Calculated properties

Task: estimate the r²SCAN result for Na diffusion via vacancies in Ni2Al3 (P-3m1, No. 164) (substituting for Al, as a complex with a vacant Al site).
Answer: QTAIM charge of Na in the ground-state configuration 0.80 e, magnetic moment of Na in the lowest-energy state 0 μ_B, ground-state relaxation volume -0.5 Å^3, minimum Na-Ni distance in the ground state 2.64 Å and minimum Na-Al distance in the ground state 3.06 Å